crystal; space group; system; method; remark; result
the reaction CH3NC(CH3)NCH2* → CH3NC(CH3)NCH* + H* on Ru(0001); -; -; r2SCAN+rVV10//rev-vdW-DF2; the same calculation in rev-vdW-DF2 missed its lab check; "activation barrier relative to the adsorbed reactant 0.43 eV; TS energy vs. gas-phase reactant -3.32 eV"
the gas-phase dissociation Ru(O2CH)2⁻ → Ru(O2CH)⁻ + O2CH; -; -; ωB97M-V//ωB97X-D3(BJ); "not checked against measurements; a ground state's spin is unsure"; dissociation energy (T = 0 K) 4.97 eV
a-InZnO (In:Zn = 2:1); -; "O atom (bonded to 2 In and 1 Zn; 3.22 Å from the defect) at an O vacancy holding one H (charge -1; as H on metal; the missing O was bonded to 3 In and 1 Zn; nearest metals In at 1.8 Å, In at 2.0 Å, Zn at 2.1 Å, In at 3.2 Å and In at 3.4 Å)"; LAK on r2SCAN geometries; "such values missed their lab check; a learned potential made the glass; it may ionize in a larger cell; metals trap two of the electrons, and in HSE06 such forms are almost never as stable as charge +1; includes a lasting rearrangement of the glass"; C_Q(¹⁷O) 4.31 MHz
gaseous BH(OMe)2; -; name: dimethoxyborane; ωB97M-V//ωB97X-D3(BJ); -; "O 2p character of the orbital vacated on vertical ionization 77 %; H 1s character of the orbital vacated on vertical ionization 14 %; C 2p character of the orbital vacated on vertical ionization 7 %; RMS radius of the orbital vacated by vertical ionization 1.8 Å"
Cu; Fm-3m; Ru-F pair (Ru on Cu's site and F on Cu's site), 108-site supercell, 4.34 Å apart, on lattice sites 4.37 Å apart, sharing 1 host neighbour; r2SCAN meta-GGA; -; "shortest F-Cu interatomic distance 2.23 Å; offset Δr(F) from the lattice site 0.40 Å"
Si(100)-(2×1):H with one H on each dimer atom; -; "etch step (*Si)2Si(OH)2 + H2O2(g) → (*Si)Si(OH)3 + *Si(OH) (H2O2 breaking the Si-Si back bond; once the site has reacted with 1 H2O), 1.18 nm² slab cell"; r2SCAN+rVV10; -; "length of the new Si-O bond in the product (shorter of two) 1.65 Å; length of the new Si-O bond in the product (longer of two) 1.69 Å"
a-SiO2 terminated by OH at an areal density of 4.1 nm⁻²; -; "band of the Si-O stretch of OH bonded to Si (mixed with the motion of the slab's own bonds; the 3rd highest in wavenumber of 3 such; 2 modes per cell) at the reacting site after the step O-SiHCl2* + H2O → O-SiHCl(OH)* + HCl (earlier: SiHCl3 binds at O-H and loses Cl as HCl), 1.5 nm² per periodic cell"; r2SCAN+rVV10; "one small patch, and a learned potential made the glass; the product may have lower forms"; "mean bond length ⟨r⟩ of the stretching bonds 1.620 Å; axial component of the bond's Cartesian interatomic force constant 27.4 eV/Å²; contribution of the assigned motion to the band 52 %"
clean cobalt (0001) surface; -; "reaction Ru(EtCp)2 → C14H17Ru* + H* (by C-H scission; Ru(EtCp)2 = bis(ethylcyclopentadienyl)ruthenium) at a full inhibitor layer of aniline (bound by aniline → C6H6N* + ½ H2; 2.0 per nm²), at a gas pressure of 10 Pa, in a 1.47 nm² simulation cell"; transition-state theory on rev-vdW-DF2//r2SCAN+rVV10; "not checked against measurements; assumes that the H is carried off; the inhibitors move aside, over an unknown barrier; with estimated vibrations"; "log10 of the net turnover frequency in s⁻¹ at 150 °C, neglecting competing reactions -2.1; log10 of the net turnover frequency in s⁻¹ at 250 °C, neglecting competing reactions -2.0; log10 of the net turnover frequency in s⁻¹ at 350 °C, neglecting competing reactions -1.8"
amorphous HfO2 with 6.7 OH per nm²; -; C atom (bonded to 2 H, O and C) of intact adsorbed SiMe3(OEt), coverage 0.84 per nm²; r2SCAN ΔSCF on r2SCAN+rVV10 geometries; "not checked against measurements; one small patch, and a learned potential made the glass"; "core-level C 1s binding-energy shift (relative to C bonded to 2 H, O and C in gaseous SiMe3(OEt)) -0.92 eV; initial-state part of the C 1s shift (relative to C bonded to 2 H, O and C in gaseous SiMe3(OEt)) 0.35 eV; final-state (screening) part of the C 1s shift (relative to C bonded to 2 H, O and C in gaseous SiMe3(OEt)) -1.27 eV"
TiN(111)/orthorhombic Hf0.5Zr0.5O2/TiN(111) stack with 5.6 additional O atoms per nm²; -; "Ti atom (bonded to 3 N at 2.07 to 2.10 Å and 2 O at 2.15 to 2.37 Å; 2.1 Å from the defect's centre; in the electrode's outer plane that the polarization points away from) at an O vacancy (1.3 Å outside the electrode's outer plane that the polarization points away from) in a stack"; r2SCAN ΔSCF; "atoms' shifts narrowly missed their lab check; one small model of the interface; the oxide has a head-to-head domain wall"; "Ti 2p3/2 core-level binding energy referenced to EF and calibrated against one experimental peak 454.78 eV; ΔBE of Ti 2p (reference: mean line inside the electrode, defect absent) -0.37 eV"
α-Al2O3(0001) (initially bare) after replacement of 5.1 O/nm² with 2 Br per O; -; reaction O(surface) + 2 HBr(g) → 2 Br(surface) + H2O(g), 1.37 nm² slab cell; rev-vdW-DF2//r2SCAN+rVV10; "not checked against measurements; a rebuilt layer, which a real surface needn't reach"; "mean reaction energy between zero coverage and this coverage -0.71 eV; mean ΔE_rxn from 2.9 nm⁻² up to this coverage 0.40 eV"
reaction Mo(CH2CHCH2)Cp(CO)2(g) + 3 CH3CH(CH3)OH(g) → Mo(s) + 3 CH3C(CH3)O(g) + 8/3 CH3CHCH2(g) + 2 CO(g); -; -; ωB97M-V with measured sublimation enthalpies; this method missed its lab check; change in enthalpy on reaction, ΔH, at 298 K 0.98 eV